According to PW91, NaSr2OsS6 (space group Fm-3m) (remark: doubtful: it includes the strain energy of another functional's geometry) has an enthalpy of formation of -0.9 eV per atom.
According to SevenNet-0 (machine-learned potential), KCdLuH6 (space group P3m1) (remark: doubtful: it relaxed to a cell whose proportions differ from the given one's by over 8%) has an enthalpy of formation of -0.1 eV per atom.
At the MACE-MPA-0+D3(BJ) (machine-learned potential) level, PbSi2N4 (space group Imma) shows an enthalpy of formation of -0.2 eV per atom.
At the revPBE level, TaRuBa2O6 (space group P4/mmm) (remark: doubtful: it includes the strain energy of another functional's geometry) shows an enthalpy of formation of -2.3 eV per atom.
According to PET-OMat-S (machine-learned potential), Al5Co2Ru3 (space group C2/m) has an enthalpy of formation of -0.6 eV per atom.
According to DFT (LDA), MgAl2S2Se2 (space group R-3m) (remark: doubtful: it includes the strain energy of another functional's geometry) has an enthalpy of formation of -1.1 eV per atom.
According to DFT (PBE), TiHfPb2O6 (space group P4mm) has an enthalpy of formation of -2.4 eV per atom.
According to DFT (LDA), cubic lead titanate (started as Pmmm) has an enthalpy of formation of -2.6 eV per atom. In experiments on PbTiO3 (distorted CaTiO3 type, P4mm), the formation enthalpy is -286.5 kcal/mol (298 K).